DFT results

crystal	case	theory	remark	result
dissociation step *Ru(CH2CHCHCH2)(CO)2 → *Ru(CO)2 + *CH2CHCHCH2 on the (0001) facet of Ru	-	harmonic transition-state theory on rev-vdW-DF2	this method missed its lab check on barriers; the saddle has no imaginary mode on a rigid slab	log10 kf(200 °C) in s⁻¹ 10.4; log10 kf(300 °C) in s⁻¹ 10.8; log10 kf(400 °C) in s⁻¹ 11.1; lg(k_rev/s⁻¹) at 300 °C, site-normalised, unit coverages 7.6
CH3CH(CH3)O(ads) → CH3CHCH3(ads) + O(ads) on Al-terminated Al3Ti(110)	-	harmonic transition-state theory on rev-vdW-DF2	this method missed its lab check on barriers; the barrier may be too low, as DFT didn't follow the whole path	log10 kf(200 °C) in s⁻¹ 6.8; log10 kf(300 °C) in s⁻¹ 8.0; log10 kf(400 °C) in s⁻¹ 8.8; lg(k_rev/s⁻¹) at 300 °C, site-normalised, unit coverages 1.4
Mo–ring bond cleavage in adsorbed Mo(cyclo[C(CH2)CHCHCHCHCH]) on Mo(110), giving Mo* and cyclo[C(CH2)CHCHCHCHCH]*	-	harmonic transition-state theory on RPBE//rev-vdW-DF2	-	log10 kf(200 °C) in s⁻¹ 6.3; log10 kf(300 °C) in s⁻¹ 7.5; log10 kf(400 °C) in s⁻¹ 8.3; lg(k_rev/s⁻¹) at 300 °C, site-normalised, unit coverages 5.6
reaction Al(CH3)3* → Al(CH3)2* + CH3* on Al/Ni-terminated NiAl(110) precovered with 5.3 CH3 per nm²	periodic surface cell of 0.94 square nanometres	harmonic transition-state theory on optB88-vdW//rev-vdW-DF2	the same calculation in rev-vdW-DF2 missed its lab check on clean surfaces' barriers; the saddle has no imaginary mode on a rigid slab; may be too fast, as any rise to the separated fragments isn't counted	log10 kf(200 °C) in s⁻¹ 10.4; log10 kf(300 °C) in s⁻¹ 10.8; log10 kf(400 °C) in s⁻¹ 11.0; log10 of the reactive sticking coefficient at 300 °C, neglecting site blocking by the layer -0.1